Calculated properties

ordered AuBr₀.₇₅Cl₀.₂₅ [Cmm2] by r2SCAN+rVV10 -> Vzz(Cl) -18.4 ×10²¹ V/m², EFG asymmetry parameter η at the Cl site 0.45, magnitude of the Cl quadrupole coupling constant 36.3 MHz, highest zero-field quadrupole resonance frequency of the Cl nuclei 18.8 MHz
Sr2RhO4 [I41/acd] by HSE06 -> calculated smallest direct gap 1.35 eV
Pb₆HgCl₁₂ [R3̄] by r2SCAN+rVV10 -> E_hull 110 meV/atom, cohesive energy 3.12 eV per atom, crystallographic density Dx 5.40 g/cm3, energy of formation including the spin-orbit interaction -1.173 eV per atom
MgPt₃In₅ [C2/c] by r²SCAN -> ρλ along the worst axis 14.1 ×10⁻¹⁶ Ω m²
YCo₆Si₆ [P6/mmm] by r²SCAN -> partial DOS of Y 4d states at EF per eV and Y atom 0.24, partial DOS of Co 3d states at EF per eV and Co atom 0.42, partial DOS of Si 3p states at EF per eV and Si atom 0.12
NaTlReF6 [P-31c] by r²SCAN -> fluorine 2p occupation number per atom 5.6, occupied F 2p band centre relative to the VBM -5.10 eV
Zn2FeTa2O8 [C2/c] by r2SCAN+U -> linear pressure coefficient of Eg -35.2 meV/GPa, calculated volume deformation potential of the band gap aV 5.01 eV, calculated rate of change of the minimum vertical gap with the natural logarithm of volume 4.49 eV, d ln μ/d ln V of the magnetic moment μ 0.06, inverse volume compressibility 143 GPa
Y₂Ga₂Al [Immm] by r²SCAN -> reflectivity at 450 nm 47 %, reflectivity at 550 nm 49 %, reflectivity at 633 nm 50 %, reflectivity at 650 nm 51 %
Cs₂CuMnCl₆ [P4/nmm] by r2SCAN+U+rVV10 -> hole effective mass mh* in the (001) plane 1.8 m_0, mh* along c 0.44 m_0
C4H8Cl2GeO2 [C2/c] by r2SCAN+rVV10 shifted to the HSE06 gap -> photon energy at which the direct absorption coefficient reaches 1 μm⁻¹ 5.47 eV, calculated optical absorption onset relative to Eg 0.25 eV, photon energy at which the direct absorption coefficient reaches 10 μm⁻¹ 5.63 eV, direct absorption coefficient at 589 nm 0.00 per μm, ideal solar cell efficiency for a 0.5 μm thick absorber with direct absorption only 0.0 %
LuH₂Br [R3̄m] by r2SCAN+rVV10 -> NN Lu–H separation 2.10 Å, NN Lu–Br separation 2.84 Å
inverse spinel nickel cobaltite [Imma] by HSE06 -> size of the largest magnetic moment inside any cobalt atomic sphere 2.46 μB, size of the largest magnetic moment inside any nickel atomic sphere 0.99 μB, size of the largest magnetic moment inside any oxygen atomic sphere 0.13 μB